Computed values

formula & space group & system & theory & remark & substitution energy E_sub [eV] \\
\hline
Ge5Si3 & R3m & P substituting for Si (site 1 of 3), 1 in 12 & PET-OMat-S (machine-learned potential) & - & 0.21 \\
ZrHfGe2O8 & No. 82 & Sb incorporated on the Ge sublattice (Sb_Ge) (site 1 of 2), site fraction 1/4 & PBEsol & doubtful: it includes the strain energy of another functional's geometry & 2.76 \\